DFT results

formula, symmetry, method, density ρ [g cm⁻³], mean NN distance [Å], lattice parameter along the a axis [Å], lattice parameter c [Å], Cu-site bond length averaged over the 12 nearest neighbours [Å]
Cu2PtNi, R3m, PBEsol, 12.87, 2.512, 2.619, 24.81, 2.575